First-principles data

Compound; Symmetry; Case; Functional; Remark; Result
In-Ga-O in the amorphous phase (In:Ga at. ratio 1:5); -; "O atom (bonded to 2 In and 2 Ga; to 1 In and 2 Ga without the defect; 2.42 Å from the defect) at interstitial H (charge -1; as H on metal; nearest metals Ga at 1.7 Å, Ga at 1.8 Å, Ga at 2.3 Å, Ga at 2.8 Å and In at 3.3 Å)"; HSE06 on r2SCAN geometries; "such values missed their lab check; a learned potential made the glass; usually not the lowest form at this charge"; C_Q(¹⁷O) 3.17 MHz
vapor-phase ligand metathesis of Hf(CH3O)4 with BH3 giving HfH(CH3O)3 and BH2OCH3; -; -; CCSD(T)//ωB97X-D3(BJ); not checked against measurements; enthalpy change of the reaction at 298 K 9.9 kJ mol⁻¹
Ru2Al3; I4/mmm, tetragonal; Si_Al defect, Al site, Wyckoff 4e; r2SCAN meta-GGA; -; "relaxation volume in a 245-site supercell -2.2 Å3; d_min(defect–Ru) 2.44 angstrom; Bader charge of the Si defect atom 0.10 e"
the reaction NH3* + I* → NH2* + HI* on Ni/Si-terminated NiSi(111); -; -; RPBE//rev-vdW-DF2; -; activation energy relative to the separately adsorbed reactants 1.45 eV
aqueous-phase Si–O bond scission in the SiO2 cluster model Si(OH)2F-OSi(OH)3 by CH3COOH; -; microsolvated by 3 extra waters, 1 mol/L etchant, associative route; LC-ωPBE-D3(BJ)/SMD//B3LYP-D4; "this method missed its lab check; the change with temperature is unreliable"; decadic logarithm of the Eyring–Polanyi rate per bond in s⁻¹ at 80 °C with etchant at 1 mol dm⁻³ -0.3
MoNiP; P-62m, hexagonal; relaxed using the r2SCAN functional; HSE06 + Boltzmann transport with a constant mean free path; the same calculation in r2SCAN missed its lab check; "n_H(295 K) from the magnitude of the mean Hall coefficient 1.00 ×10²² cm⁻³; μ_Hall/ℓ (T = 295 K, MFP ℓ in nm) 3.70 cm²/(V s)"
(N2)_i in a-In2O3; -; Fermi level at the CBM, referenced to gas-phase N2; HISS; "a learned potential made the glass; not checked against measurements; without dispersion"; standard deviation σ of ΔE_f(q = 0) over sites adjoining voids 0.24 eV
amorphous mixed oxide of indium, gallium and zinc in the atomic proportions 1:4:1; -; "Ga atom (neighbours O at 1.82, 1.83 and 1.93 Å; nearest metal Ga at 2.89 Å; 1.74 Å from the defect) with the most spin in its sphere at an O vacancy (charge +1; the missing O was bonded to 3 Ga; nearest metals Ga at 1.7 Å, Ga at 1.9 Å, Ga at 2.6 Å, Zn at 3.4 Å and Ga at 3.4 Å)"; r2SCAN meta-GGA; "not checked against measurements; a learned potential made the glass; this method's Ga and In couplings were 30 to 70% too small in two measured radicals; the isotropic part lacks core polarization; this form is never the stable one in HSE06"; "isotropic ⁶⁹Ga hyperfine interaction A_iso 1367 MHz; gallium-69 principal hyperfine value of least magnitude 1302 MHz; principal ⁶⁹Ga hyperfine coupling constant of intermediate magnitude 1306 MHz; gallium-69 principal hyperfine parameter A of largest magnitude 1492 MHz"
amorphous HfO2 on an amorphous InGaZn4O7 substrate; -; "Hf atom (bonded to 5 O at 2.02 to 2.17 Å and 1 H at 2.24 Å; bonded to the added H; 0.3 Å into the amorphous HfO2 from the interface) at an O vacancy with added 2 H (charge +2; 0.1 Å into the amorphous InGaZn4O7 from the interface) in a stack"; HSE06 ΔSCF; "atoms' shifts narrowly missed their lab check; one small model of the interface; includes a wider rearrangement of the stack; the frozen core made Hf's shifts 21% too large in test molecules"; change in the same atom's Hf 4f binding energy on introducing the defect 0.38 eV
free-standing (112) slab of tetragonal (P42/nmc) HfO2 with 8 cation layers; -; top and bottom surfaces each with 3 HF added per 36 Å², Miller indices of the 3.6 × 3.6 × 5.2 Å cell; r2SCAN+rVV10; "not checked against measurements; it may have no barrier to the lower form; only metastable"; "mean cation–fluorine bond length for 1-fold coordinated surface fluorine 1.99 angstrom; mean net atomic charge from Bader analysis for surface fluorine bound to 1 cation -0.74 e; average bond length d_avg of surface F coordinated to 2 metal atoms 2.17 angstrom; ⟨q_Bader⟩ of surface F_2c -0.77 e; average bond length d_avg of surface O coordinated to 3 metal atoms 2.06 angstrom; ⟨q_Bader⟩ of surface O_3c -1.29 e"
monoclinic ZrO2(-111), hydroxylated (4.5 bridging OH per nm²); -; "reaction [C4H9O]* + Ru(tmm)(CO)3 → [C4H9O]Ru(tmm)(CO)2* + CO (Ru(tmm)(CO)3 = tricarbonyl(trimethylenemethane)ruthenium) at a full inhibitor layer of butanal (bound by butanal + H* → C4H9O*; 3.0 per nm²), less one molecule per cell,, supercell area 1.33 nm², p_gas = 10 Pa"; transition-state theory on optB88-vdW//r2SCAN+rVV10; "not checked against measurements; an unconfirmed saddle; the separated products may be too high; with estimated vibrations"; "common logarithm of the net per-site reaction rate in s⁻¹ at 150 °C, competition from other reactions ignored -11.9; common logarithm of the net per-site reaction rate in s⁻¹ at 250 °C, competition from other reactions ignored -9.9; common logarithm of the net per-site reaction rate in s⁻¹ at 350 °C, competition from other reactions ignored -8.5"
amorphous In-Zn oxide (In:Zn = 1:3); -; "O atom (bonded to 2 In and 2 Zn; 2.70 Å from the defect) (the lower in coupling of 2 such) at interstitial H (charge -1; as a hydroxyl; nearest metals Zn at 2.2 Å, Zn at 2.3 Å, In at 2.5 Å, In at 2.6 Å and In at 2.6 Å)"; LAK on r2SCAN geometries; "such values missed their lab check; a learned potential made the glass; it may ionize in a larger cell; metals trap two of the electrons, and in HSE06 such forms are almost never as stable as charge +1; includes a lasting rearrangement of the glass"; C_Q(¹⁷O) 0.92 MHz
dissociation step *CH3CH(C)NC(CH3)NCH(CH)CH3 → *CH3CH(C)NC(CH3)N + *CH3CHCH on the (0001) facet of Co; -; -; harmonic transition-state theory on optB88-vdW//rev-vdW-DF2; the same calculation in rev-vdW-DF2 missed its lab check on barriers; "log10 k_f(200 °C) in s⁻¹ 4.1; log10 k_f(300 °C) in s⁻¹ 5.7; log10 k_f(400 °C) in s⁻¹ 6.9; log10 k_b (s⁻¹ per site, unit coverages) at 300 °C 0.3"
amorphous MoO3 slab with a surface OH density of 4.1 per nm², modeling the native oxide on molybdenum; -; "tetrakis(dimethylamido)hafnium adsorbed on a full inhibitor layer of acetic acid (bound by AcOH + OH* → C2H3O2* + H2O; 4.1 per nm²), 1.46 nm² supercell"; rev-vdW-DF2//r2SCAN+rVV10; "not checked against measurements; a structure isn't fully relaxed; includes a rearrangement of the surface; one patch of a glass that a learned potential made; the reference layer relaxed to a lower form"; molecular E_ads, negative for exothermic adsorption -1.08 eV
the gas-phase dissociative ionization e⁻ + MoCpH2 → MoH2 + Cp⁺ + 2 e⁻; -; -; r2SCAN-D4//ωB97X-D3(BJ); not checked against measurements; thermochemical onset at 0 K 11.42 eV
amorphous SiO2 with 1.4 free OH per nm²; -; etch step (*O)3SiF + HF(g) + H2O(g) → (*O)2SiF2 + *OH + H2O(g) (HF breaking the Si-O back bond, with H2O as the proton's relay), at the Si that starts bonded to F at 1.58, O at 1.62, O at 1.64 and O at 1.66 Å, whose 1.66 Å bond breaks, 1.45 nm² cell; HSE06-D3(BJ)//r2SCAN+rVV10 with a ωB97M-V cluster correction; "r2SCAN+rVV10 missed its lab check on barriers; one patch of a glass that a learned potential made; one site of one small amorphous model; other bonds change too; the surface is metastable, as it has a lower form"; overall barrier height (greatest energy of any state above any preceding one, desorption steps included) 0.47 eV